Simulation summary

LiBa$_5$Au (No. 187) by DFT (r2SCAN) -> E$_{form}$ -0.27 eV atom⁻¹
TiCrC$_2$ (No. 194) by DFT (r2SCAN) -> E$_{form}$ -0.43 eV atom⁻¹
Rb$_6$ZnS$_4$ (No. 186) by r2SCAN+rVV10 -> E$_{form}$ -1.26 eV atom⁻¹
K$_3$SbO$_3$ (No. 198) by DFT (r2SCAN) -> E$_{form}$ -1.67 eV atom⁻¹